compound	functional	remark	result
Re3Sc/ZrO2	DFT (r2SCAN)	a learned potential made the glass; this method failed a lab check: effective work function on HfO₂	Φ_m,eff 3.780 eV
crystalline PtTa on amorphous HfSiO4 with 2 O/nm² between them	DFT (r2SCAN)	a learned potential made the glass; this method failed its lab check	Φ_m,eff 4.564 eV
crystalline Hf/ZrO2, interfacial oxygen 7 nm⁻²	DFT (r2SCAN)	a learned potential made the glass; this method failed its lab check	Φ_m,eff 3.388 eV
crystalline ZrAlN2/ZrO2, interfacial oxygen 7 nm⁻²	DFT (r2SCAN)	a learned potential made the glass; this method failed its lab check	Φ_m,eff 5.331 eV
Be3W/SiO2	DFT (r2SCAN)	a learned potential made the glass	Φ_m,eff 3.926 eV; Φ_m of the separated electrode 4.200 eV
crystalline Ta3Ni on amorphous HfO2 with 4.5 O/nm² between them	DFT (r2SCAN)	a learned potential made the glass; this method failed its lab check	Φ_m,eff 3.961 eV
largely disordered Zr3Pt/ZrO2, interfacial oxygen 2 nm⁻²	DFT (r2SCAN)	a learned potential made the glass; this method failed its lab check	Φ_m,eff 3.572 eV
Au/SiO2	DFT (r2SCAN)	a learned potential made the glass	Φ_m,eff 4.896 eV; Φ_m of the separated electrode 5.151 eV; work of separation with slabs frozen at the interface geometry 0.060 J m⁻²
crystalline W3MoN4/HfSiO4, interfacial oxygen 4.5 nm⁻²	DFT (r2SCAN)	a learned potential made the glass; this method failed its lab check	Φ_m,eff 5.164 eV
crystalline PtRu/ZrO2, interfacial oxygen 7 nm⁻²	DFT (r2SCAN)	a learned potential made the glass; this method failed its lab check	Φ_m,eff 6.117 eV
crystalline Cr3Hf/HfO2, interfacial oxygen 2 nm⁻²	DFT (r2SCAN)	a learned potential made the glass; this method failed its lab check	Φ_m,eff 3.876 eV
crystalline Os3Cu/HfO2, interfacial oxygen 2 nm⁻²	DFT (r2SCAN)	a learned potential made the glass; this method failed its lab check	Φ_m,eff 4.859 eV
Zr3Tl on amorphous SiO2	DFT (r2SCAN)	a learned potential made the glass	Φ_m,eff 3.922 eV; Φ_m of the separated electrode 3.681 eV; work of separation with slabs frozen at the interface geometry 1.231 J m⁻²
crystalline Ni3Cd/HfO2, interfacial oxygen 2 nm⁻²	DFT (r2SCAN)	a learned potential made the glass; this method failed its lab check	Φ_m,eff 4.611 eV
crystalline WZr/HfSiO4	DFT (r2SCAN)	a learned potential made the glass; this method failed its lab check	Φ_m,eff 4.098 eV
Ir3Si/Al2O3	DFT (r2SCAN)	a learned potential made the glass; this method failed a lab check: effective work function on HfO₂	Φ_m,eff 4.847 eV
crystalline Os on amorphous HfO2 with 4.5 O/nm² between them	DFT (r2SCAN)	a learned potential made the glass; this method failed its lab check	Φ_m,eff 4.989 eV
crystalline Nb3W/ZrO2, interfacial oxygen 2 nm⁻²	DFT (r2SCAN)	a learned potential made the glass; this method failed its lab check	Φ_m,eff 3.691 eV
HfLu/ZrO2	DFT (r2SCAN)	a learned potential made the glass; this method failed a lab check: effective work function on HfO₂	Φ_m,eff 3.608 eV
Sb3Tc on amorphous Al2O3	DFT (r2SCAN)	a learned potential made the glass; this method failed a lab check: effective work function on HfO₂	Φ_m,eff 4.690 eV
crystalline Ir3Ni/Al2O3, interfacial oxygen 4.5 nm⁻²	DFT (r2SCAN)	a learned potential made the glass; this method failed its lab check	Φ_m,eff 5.813 eV
crystalline IrNi/HfSiO4	DFT (r2SCAN)	a learned potential made the glass; this method failed its lab check	Φ_m,eff 4.962 eV
crystalline Ta3Tc on amorphous ZrO2 with 2 O/nm² between them	DFT (r2SCAN)	a learned potential made the glass; this method failed its lab check	Φ_m,eff 3.885 eV
crystalline HfMoN2/HfO2, interfacial oxygen 2 nm⁻²	DFT (r2SCAN)	a learned potential made the glass; this method failed its lab check	Φ_m,eff 4.068 eV
MoNi on amorphous Al2O3	DFT (r2SCAN)	a learned potential made the glass; this method failed a lab check: effective work function on HfO₂	Φ_m,eff 4.348 eV
crystalline CuNi on amorphous HfSiO4 with 2 O/nm² between them	DFT (r2SCAN)	a learned potential made the glass; this method failed its lab check	Φ_m,eff 5.384 eV
crystalline W/ZrO2, interfacial oxygen 4.5 nm⁻²	DFT (r2SCAN)	a learned potential made the glass; this method failed its lab check	Φ_m,eff 4.268 eV
largely disordered CdRe/Al2O3, interfacial oxygen 4.5 nm⁻²	DFT (r2SCAN)	a learned potential made the glass; this method failed its lab check	Φ_m,eff 4.829 eV
largely disordered Al3Pb/HfO2, interfacial oxygen 4.5 nm⁻²	DFT (r2SCAN)	a learned potential made the glass; this method failed its lab check	Φ_m,eff 3.539 eV
Pb3Y on amorphous SiO2	DFT (r2SCAN)	a learned potential made the glass	Φ_m,eff 4.138 eV; Φ_m of the separated electrode 3.912 eV; work of separation with slabs frozen at the interface geometry 0.207 J m⁻²
largely disordered AlCu/Al2O3, interfacial oxygen 2 nm⁻²	DFT (r2SCAN)	a learned potential made the glass; this method failed its lab check	Φ_m,eff 3.778 eV
crystalline MoWN2/Al2O3, interfacial oxygen 7 nm⁻²	DFT (r2SCAN)	a learned potential made the glass; this method failed its lab check	Φ_m,eff 5.650 eV